1. Be₆P₃N [I4̄m2]: DFT (r2SCAN) enthalpy of formation -0.42 eV per atom